reaction Ru(EtCp)2* → Ru(cyclo[C(CH2CH3)CCHCHCH])(EtCp)* + H* on Ru(10-15) precovered with 11.8 H per nm², 1.69 nm² surface supercell by RPBE//rev-vdW-DF2 (remark: an adsorbate's ring lies on the surface, and has nearly left its metal; an adsorbed state may be short-lived; the reactant is unbound in this method, so this means little) → activation barrier from the adsorbed reactant 1.17 eV
the reaction HCOOH* → CHOH* + O* on Mo(110) precovered with 2.3 acac per nm², 1.75 nm² cell, acac: acetylacetonate by rev-vdW-DF2 (remark: this method missed its lab check on clean surfaces' barriers; the layer has a lower arrangement that the search missed) → activation barrier from the adsorbed reactant 0.12 eV, reverse activation barrier from the separately adsorbed products 1.63 eV
reaction NiCp2* → Ni(Cp)* + (Cp)* on Ni/Si-terminated NiSi(010) (axes b < a < c) by r2SCAN+rVV10//rev-vdW-DF2 (remark: the same calculation in rev-vdW-DF2 missed its lab check; the path may rise further; only an estimate, as no saddle converged) → activation barrier from the adsorbed reactant 1.06 eV, energy of the transition state relative to the gas-phase reactant -1.01 eV